Calculated properties

| formula | symmetry | theory | energy of formation [eV per atom] |
|---|---|---|---|
| CrMnMg30O32 | P4/mmm | r²SCAN+U | -2.96 |